Formula, Space group, Case, Functional, Remark, Magnetic moment [μ_B/atom]
C12H11Cl3CoN6, No. 2, at 3 GPa, r²SCAN+D3(BJ), -, 0.09
Fe7Pd9, No. 139, -, TM, not the ground state, 0.20
CuMnO2, No. 2, +2% biaxial (001) strain at constant perpendicular cell length, r²SCAN, -, 0.00
MoMn2Al5, No. 139, -1.5% [100] uniaxial strain, HSE, -, 0.85